First-principles data

vacuum-separated Hf0.5Zr0.5O2 (-101) slab containing 8 cation layers and constructed from the monoclinic structure (space group P21/c), ordered in alternate Hf and Zr planes, surface peroxide formed by adding 1 O per face to a 35 Å² cell
functional: HSE06 on r²SCAN+rVV10 geometries
remark: not checked against measurements; the k-mesh can miss a band edge
depth of the valence band maximum below the higher of the two surface vacuum levels: 8.17 eV
ionization energy of the surface with the lower vacuum level: 6.92 eV
electron affinity Eea of the termination with the higher vacuum energy: 3.58 eV
electron affinity (E_vac − EC), lower-E_vac surface: 2.33 eV
computed Eg (counting any surface states): 4.59 eV